Computed values

Compound & Space group & Theory & Result \\
\hline
Ta2Cr3Ge & Cmcm & r2SCAN meta-GGA & net magnetization 0.00 μ_B/atom \\
Ba3P2O8 (0001)/CaMg2N2 (0001) heterojunction & - & r²SCAN+rVV10 with HSE06 band edges & valence band offset (Ba3P2O8 relative to CaMg2N2) -3.51 eV; conduction band offset (Ba3P2O8 relative to CaMg2N2) 0.239 eV \\